Simulation summary

- rutile stannic oxide, vanadium diffusing interstitially, path: the lowest for long-range travel along one line, charge +4: DFT (r2SCAN) (remark: the supercell may bias an open shell's anisotropy; not checked against measurements) strain derivative of the migration barrier for biaxial strain in the (001) plane (tensile positive) -63 meV/%, dE_m/dε (uniaxial stress ∥ [100], tensile ε > 0) -13 meV/%
- anatase TiO2 in I41/amd, Fe migration by the interstitial mechanism, path: the lowest for long-range travel, charge +3: DFT (r2SCAN) (remark: the supercell may bias an open shell's anisotropy; not checked against measurements) strain derivative of the migration barrier for biaxial strain in the (001) plane (tensile positive) 58 meV/%, (∂E$_{m}$/∂ε)_min over orientations, uniaxial stress along [100], tension positive -48 meV/%, upper limit over orientations of the slope of hopping barrier versus tensile strain, uniaxial loading along [100] 95 meV/%
- rutile germanium oxide, vanadium diffusing interstitially, path: the lowest for long-range travel along one line, charge +2: hybrid DFT (HSE06) (remark: the supercell may bias an open shell's anisotropy; not checked against measurements) strain derivative of the migration barrier for biaxial strain in the (001) plane (tensile positive) -15 meV/%, (∂E$_{m}$/∂ε)_min over orientations, uniaxial stress along [100], tension positive -59 meV/%, upper limit over orientations of the slope of hopping barrier versus tensile strain, uniaxial loading along [100] 51 meV/%
- wurtzite beryllia, W diffusing interstitially, path: the lowest for long-range travel within one plane, charge +2: hybrid DFT (HSE06) (remark: a rival form or path lies close; the supercell may bias an open shell's anisotropy; not checked against measurements) strain derivative of the migration barrier for biaxial strain in the (001) plane (tensile positive) 93 meV/%, (∂E$_{m}$/∂ε)_min over orientations, uniaxial stress along [100], tension positive -15 meV/%, upper limit over orientations of the slope of hopping barrier versus tensile strain, uniaxial loading along [100] 100 meV/%